Calculations on the surface reaction CH3OH_ads → CH3O_ads + H_ads on single-crystal Ru(10-11) with r²SCAN+rVV10//rev-vdW-DF2 (remark: the same calculation in rev-vdW-DF2 missed its lab check) yield an activation barrier from the adsorbed reactant of 0.53 eV and an energy of the transition state relative to the gas-phase reactant of -0.44 eV.